Calculated properties

[PBEsol ΔSCF on r²SCAN+rVV10 geometries] bare Cu(111), I atom (bonded to 3 Cu of the surface; one of 2 alike) of reacted I2 (split into 2 × I (on Cu)), coverage 1.14 per nm² (remark: its lab check passed, but had no case like this; other products may be lower): core-level I 3d5/2 binding energy (from the Fermi level, calibrated to one measured line) = 619.44 eV
[r²SCAN-D4//ωB97X-D3(BJ)] the gas-phase dissociative electron attachment e⁻ + GaCl(NH3) → Ga(NH3)⁻ (as loosely held pieces) + Cl (remark: not checked against measurements): thermochemical threshold energy at 0 K = 4.58 eV